Q: What does r2SCAN+U+rVV10 give for a (023) slab of V₂MgO₅ [Cmcm, No. 63]?
A: The H adsorption energy at an anion site is -0.74 eV.

Task: estimate the DFT-r2SCAN result for VSnO₂ [R3̄m, No. 166].
Answer: volume per atom 13.5 Å³/atom

Task: estimate the RPBE result for a (0001) slab of Nb₃CrS₆ [P6₃22, No. 182].
Answer: adsorption energy of intact NH₃ (RPBE) -1.09 eV

Q: What does the study of adsorption in BEEF-vdW (on RPBE's structures) give for a (001) slab of GaSr₂Si [Amm2, No. 38]?
A: The BEEF-vdW uncertainty in the adsorption energy of CO is 0.22 eV.

Task: estimate the DFT-r2SCAN result for CoFe₄ [I4/m, No. 87].
Answer: largest atom-resolved magnetic moment 2.82 μ_B, magnetisation μ_0M 2.51 T, spin polarization ratio at the Fermi energy (absolute value) 47 % and FM stabilisation energy against the most favourable competing order 227 meV per magnetic atom

Q: What does r2SCANh give for PbY2Te4 [P2/m]?
A: The volume per atom is 36.0 Å³/atom.

Q: What does HSEsol give for Zn₁₆Cd₁₅HgSe₃₂ [I4̄m2, No. 119]?
A: The formation energy per atom is -0.77 eV per atom.

Task: estimate the r2SCAN for the defects, against the other code's G0W0 band edges result for Al₂Ge₂O₇ [C2/c, No. 15].
Answer: Fermi-level limit for hole doping measured upward from the one-shot GW valence band top 2.82 eV and n-type pinning energy below the G0W0 conduction band minimum 1.69 eV

Task: estimate the a search for hops corrected in HSE06 (with a learned potential, which alone relaxed some or all structures) result for zircon-type LuVO4 [I41/amd] (ion: H, by: interstitial, directions: 1).
Answer: E_m (H_i, lowest-barrier path, HSE06) 0.359 eV

Task: estimate the RPA, on RPBE's structures result for a (112̄0) slab of Al₂Rh₃Nb [P3̄m1, No. 164] (sites: 2).
Answer: RPA adsorption energy of CO -1.22 eV

Q: What does HSEsol give for In₂Ca₃O₆ [Pmc2₁, No. 26]?
A: The theoretical E_gap is 3.94 eV.

Task: estimate the r2SCAN+rVV10 result for HgZn4S5 [I-4].
Answer: magnetic moment 0.00 μ_B/atom